Computed values

Formula  Space group  Method  DOS(E$_{F}$) [per eV per atom]
Hg$_{4}$Pd  Im-3m  r2SCAN  0.23
Al$_{4}$Zn$_{2}$Hf$_{3}$  C2/m  r2SCAN  0.26
AlPtYb  Pnma  r2SCAN  0.93
SnIn$_{2}$PdSr  I4mm  r2SCAN  0.35
Cu$_{2}$TiV$_{3}$P$_{6}$O$_{24}$  P1  r2SCAN+U  0.18
Pd$_{7}$Mg$_{3}$P$_{4}$  C2/m  r2SCAN  0.42
AuAg$_{3}$Ca$_{4}$  Pmm2  r2SCAN  0.62
CuFeZrSc  F-43m  r2SCAN  0.88
Ca2Co2Ge2N  C2/m  r2SCAN  0.45
Pt$_{7}$VCa$_{2}$P$_{3}$  I-4m2  r2SCAN  0.39
Y2Ir3Pd2B4  Fmmm  r2SCAN  0.42
PdNi$_{2}$La$_{2}$  P4/mbm  r2SCAN  0.63
Sn$_{2}$Pd$_{4}$YLa  R-3m  r2SCAN  0.55
Cr$_{2}$V$_{2}$C$_{3}$  C2/m  r2SCAN  0.64
BaSn2  P-3m1  r2SCAN  0.035
Zn$_{2}$PdCa  Pnma  r2SCAN  0.46